Computed values

| Compound | Space group | System | Method | Nearest-neighbour Be–Si distance, charge state -1 [Å] | Beryllium displacement from the lattice site in the -1 charge state [Å] | Nearest-neighbour Be–Si distance, charge state -2 [Å] | Beryllium displacement from the lattice site in the -2 charge state [Å] |
|---|---|---|---|---|---|---|---|
| GeSi₃ | P4̄m2, no. 115 | Be at the Ge position (Be_Ge), chemically ordered alloy | hybrid DFT (HSE06) | 2.20 | 0.03 | 2.20 | 0.02 |